Calculated properties

GST-124 (GeSb<sub>2</sub>Te<sub>4</sub>), atomically thin sheet by GGA-PBE (remark: without LO-TO splitting) → top optical phonon 168 cm⁻¹